DFT results

formula, case, method, shortest bond of Mg (at its best place at the wall) [Å], Bader charge of Mg (at its best place at the wall) [e], shortest bond of Mg (in its preferred domain) [Å], Bader charge of Mg (in its preferred domain) [e]
Mg replacing Al at the 180° (21-30) DW in wurtzite-phase AlN, "charge state -1, one defect per 82 Å² of an IDB* kinked every 2½ cells, wall step displacing the kinks, +2% biaxial strain perpendicular to the polarization", r²SCAN+rVV10, 2.03, 1.70, 2.05, 1.70